Computed values

r2SCAN+rVV10 gives 2H-WSe2 (P63/mmc) with Zr on 4.17% of the W sites (6.7×10²⁰ cm⁻³) (bulk layered crystal, periodic array of neutral dopants, at the undoped r2SCAN+rVV10 lattice, site symmetry -6m2) (remark: not checked against measurements) a mean Zr nearest-neighbour bond length of 2.630 Å, a Zr displacement from the substitutional site of 0.00 Å and a mean bond distance between the atom to be replaced and its first neighbours in the perfect host crystal of 2.533 Å.